Simulation summary

| crystal | symmetry | system | functional | remark | result |
|---|---|---|---|---|---|
| Hf1 O4 Zr1 | Pc | Al-La pair (Al(Hf)–La(Zr)), polar orthorhombic phase, Hf and Zr in alternate (001) planes, charge -1, spin 1/2, about C1 symmetry, nucleus: O with 1 Hf at 2.11 Å, 1 O at 2.11 Å and 2 Zr at 2.14 to 2.18 Å, 2.11 Å from the atom with the most spin | HSE06 | this charge is never the stable one | ¹⁷O hyperfine coupling (A_xx + A_yy + A_zz)/3 -74.3 MHz; A_dip(¹⁷O) (A∥ = A_iso + 2A_dip) -76.6 MHz; ¹⁷O NQCC -6.54 MHz; quadrupole asymmetry parameter 0.27; local spin population from Voronoi analysis 0.462 electrons; s-projected spin magnetization within the atom's PAW sphere 0.012 electrons |
| monoclinic ZrO₂ | - | Sr-vacancy pair (Sr(Zr)–v(O)), charge +1, spin 1/2, on the O site with 3 Zr at a mean 2.09 Å, about C1 symmetry, nucleus: O with 3 Zr at 2.10 to 2.19 Å, 1 O at 2.24 Å and 1 Sr at 2.40 Å, 2.24 Å from the atom with the most spin | r²SCAN on HSE06 geometries | this charge is never the stable one; in a test radical the isotropic part was over 25% off the all-electron value | ¹⁷O hyperfine coupling (A_xx + A_yy + A_zz)/3 -41.3 MHz; A_dip(¹⁷O) (A∥ = A_iso + 2A_dip) -35.8 MHz |